Computed values

Compound	System	Functional	Shortest bond length O-Ru [Å]	Longest bond length O-Ru [Å]	Bond length O-Hf (to the adsorbate) [Å]
(2×2)-O_hcp/Ru(0001) at θ_O = 0.25	surface O atom (bonded to 3 Ru, and to Hf of the adsorbate; 0.1 Å above the adsorbate-free surface's top heavy atom) beside intact adsorbed HfF4, adsorbate coverage of 0.99 per nm²	r²SCAN+rVV10	2.07	2.09	2.17